r2SCAN meta-GGA gives In2AsN (P4/mmm) (at 6 gigapascals) (remark: without LO-TO splitting) a top optical phonon of 287 cm-1.